Q: What does DD-RSH-CAM, as a correction to r²SCAN+rVV10 give for the (010) surface of Sr2AlHF6 in Pnma?
A: The ionisation energy by DD-RSH-CAM is 8.03 eV and the electron affinity by DD-RSH-CAM is -0.72 eV.

Task: estimate the DD-RSH-CAM, as a correction to r²SCAN result for the (101) surface of Rb3LuH6 in P21/c (remark: about 1.0 eV more on a face of like energy).
Answer: ionisation energy by DD-RSH-CAM 5.74 eV and electron affinity by DD-RSH-CAM -0.28 eV